At the DFT-HSE06 level, a neutral Ga vacancy (5-fold site) in SrNiGa3 (I4mm) (25-atom cell) shows a D(E) averaged from about 0.4 eV below to about 0.4 eV above EF of 0.405 states/eV per atom.
At the DFT-r2SCAN level, a neutral Ga interstitial (Gaᵢ) in La₈Ga₂Si (P-1, no. 2) (33-atom host supercell) shows a D(E) averaged from about 0.4 eV below to about 0.4 eV above EF of 1.002 states/eV per atom.
According to DFT-r2SCAN, neutral Ar at an interstitial site (Arᵢ) in Sr₄Pd₅Zn₃ (P-6m2, no. 187) (36-atom host supercell) has a D(E) averaged from about 0.4 eV below to about 0.4 eV above EF of 0.364 states/eV per atom.
According to DFT-r2SCAN, Ta8NbV5 (Pm) has a D(E) averaged from about 0.4 eV below to about 0.4 eV above EF of 1.386 states/eV per atom.
According to DFT-r2SCAN, Fe substituting for Ru (next to 8 Al) in TiTa2Ru5Al2 (P4/mmm) (10% Fe) has a D(E) averaged from about 0.4 eV below to about 0.4 eV above EF of 0.415 states/eV per atom.
At the DFT-r2SCAN level, a Ti-for-Sc substitution (Ti(Sc)) in Sc₂FeCo₃ (R-3m, no. 166) (1 out of 8) (remark: doubtful) shows a D(E) averaged from about 0.4 eV below to about 0.4 eV above EF of 0.719 states/eV per atom, a spin polarisation in the vicinity of the Fermi level of -40.64 %, a net spin magnetic moment per cell of 19.55 μB and a largest on-site spin moment of 2.605 μB.
According to optB88-vdW, SnPtS₂Te₂ (Imm2, no. 44) has a D(E) averaged from about 0.4 eV below to about 0.4 eV above EF of 0.193 states/eV per atom.
According to DFT (LDA), a Zn-for-Pd substitution (Zn(Pd)) (next to 2 Au and 10 Pd) in Pd₇Au (Fm-3m, no. 225) (1 out of 28) has a D(E) averaged from about 0.4 eV below to about 0.4 eV above EF of 1.470 states/eV per atom.
At the DFT-HSE06 level, N substituting for B (next to 6 B) in B13C2 (R-3m) (7.69% N) shows a D(E) averaged from about 0.4 eV below to about 0.4 eV above EF of 0.061 states/eV per atom.
At the DFT-r2SCAN level, a neutral Pt vacancy (V(Pt)) (next to 8 Ni and 4 Pt) in NiPt (C2/m, no. 12) (32-atom host supercell) shows a D(E) averaged from about 0.4 eV below to about 0.4 eV above EF of 1.026 states/eV per atom, a spin polarisation in the vicinity of the Fermi level of -52.20 %, a net spin magnetic moment per cell of 18.4 μB and a largest on-site spin moment of 0.988 μB.
At the DFT-r2SCAN level, a neutral Pt vacancy (site 3 of 5) in NbMoPt14 (P4/mmm) (32-atom cell) shows a D(E) averaged from about 0.4 eV below to about 0.4 eV above EF of 0.963 states/eV per atom.
According to DFT-r2SCAN, Pb substituting for Si in YCuSi (P4/nmm) (1 in 8) has a D(E) averaged from about 0.4 eV below to about 0.4 eV above EF of 0.330 states/eV per atom.
At the DFT (LDA) level, BiCoO₃ (Pnma, no. 62) shows a D(E) averaged from about 0.4 eV below to about 0.4 eV above EF of 0.606 states/eV per atom.
At the DFT-r2SCAN level, W₂MoN₃ (P1, no. 1) shows a D(E) averaged from about 0.4 eV below to about 0.4 eV above EF of 0.530 states/eV per atom.
At the revTPSS level, Hf substituting for Ti (site 1 of 2) in TiAl3 (I4/mmm) (25% Hf) shows a D(E) averaged from about 0.4 eV below to about 0.4 eV above EF of 0.365 states/eV per atom.
At the DFT-PBEsol level, Se substituting for O (next to 4 La) in La6NbO12 (R-3) (8.33% Se) shows a D(E) averaged from about 0.4 eV below to about 0.4 eV above EF of 0.212 states/eV per atom.
According to DFT (LDA), NbCo₃NiAg (R3m, no. 160) has a D(E) averaged from about 0.4 eV below to about 0.4 eV above EF of 1.135 states/eV per atom, a spin polarisation in the vicinity of the Fermi level of -31.73 %, a G_Hill of 107.8 GPa, a Young's modulus (Voigt–Reuss–Hill average) of 280.9 GPa, a highest Γ-point phonon frequency of the simulation cell of 406.8 1/cm and a largest on-site spin moment of 0.609 μB.
At the DFT-PBEsol level, TiNb5Co4Ni2 (Imm2) shows a D(E) averaged from about 0.4 eV below to about 0.4 eV above EF of 0.994 states/eV per atom.
At the DFT-r2SCAN level, a neutral Ni antisite on the Si site (Ni(Si)) (9-fold site) in Hf₂ZrNi₄Si₄ (C2/m, no. 12) (33-atom host supercell) shows a D(E) averaged from about 0.4 eV below to about 0.4 eV above EF of 0.467 states/eV per atom.
According to DFT-PBEsol, Ta substituting for Ag in alpha′-Ag3In (Pm-3m) (1 in 24) has a D(E) averaged from about 0.4 eV below to about 0.4 eV above EF of 0.308 states/eV per atom.
At the MS0 level, neutral B at an interstitial site (Bᵢ) in Pd₁₂AgSn₃ (P4/mmm, no. 123) (32-atom host supercell) (remark: doubtful) shows a D(E) averaged from about 0.4 eV below to about 0.4 eV above EF of 0.569 states/eV per atom.
At the HSE06+D3(BJ) level, an As-for-Te substitution (As(Te)) (site 2 of 3) in ordered Zr₀.₅Ti₀.₅Se₁.₂₅Te₀.₇₅ (P1, no. 1) (1 out of 9) shows a D(E) averaged from about 0.4 eV below to about 0.4 eV above EF of 0.136 states/eV per atom.
According to DFT-PBEsol, a neutral Bi antisite on the S site (Bi(S)) in RhBiS₂ (R-3m, no. 166) (28-atom host supercell) (remark: doubtful) has a D(E) averaged from about 0.4 eV below to about 0.4 eV above EF of 0.328 states/eV per atom.
According to DFT-r2SCAN, a Ba-for-La substitution (Ba(La)) (12-fold site) in La₃PdCu₃ (C2, no. 5) (1 out of 15) has a D(E) averaged from about 0.4 eV below to about 0.4 eV above EF of 0.787 states/eV per atom.
According to DFT-HSE06, a neutral C vacancy (V(C)) in Zr₃CN₂ (P-6m2, no. 187) (36-atom host supercell) has a D(E) averaged from about 0.4 eV below to about 0.4 eV above EF of 0.231 states/eV per atom.
According to DFT-PBEsol, La substituting for Sc in rock-salt ScSe (Fm-3m) (1 in 16) has a D(E) averaged from about 0.4 eV below to about 0.4 eV above EF of 0.626 states/eV per atom.
According to DFT (LDA), a Pb-for-Zr substitution (Pb(Zr)) (15-fold site) in Zr₃AlS (Cmcm, no. 63) (1 out of 18) has a D(E) averaged from about 0.4 eV below to about 0.4 eV above EF of 0.644 states/eV per atom.
At the DFT (LDA) level, ScMn₆GaGe₅ (P-6m2, no. 187) shows a D(E) averaged from about 0.4 eV below to about 0.4 eV above EF of 0.737 states/eV per atom, a spin polarisation in the vicinity of the Fermi level of 25.71 % and a largest on-site spin moment of 1.834 μB.
At the rev-vdW-DF2 level, Cs₂WClBr₅ (I4mm, no. 107) shows a D(E) averaged from about 0.4 eV below to about 0.4 eV above EF of 0.846 states/eV per atom.
At the rVV10 level, a neutral Pd vacancy (site 1 of 4) in ZrPd9Sb2 (P4/mmm) (24-atom cell) shows a D(E) averaged from about 0.4 eV below to about 0.4 eV above EF of 0.494 states/eV per atom.
According to DFT-r2SCAN, Mg₂Ti₃In (Amm2, no. 38) has a D(E) averaged from about 0.4 eV below to about 0.4 eV above EF of 0.957 states/eV per atom and a ΔE_mix vs. Amm2 Ti₅In and Amm2 Mg₅In of 136.7 meV per atom.
At the DFT-PBEsol level, a Sn-for-Al substitution (Sn(Al)) in Heusler NbRu₂Al (1 out of 8) shows a D(E) averaged from about 0.4 eV below to about 0.4 eV above EF of 0.283 states/eV per atom.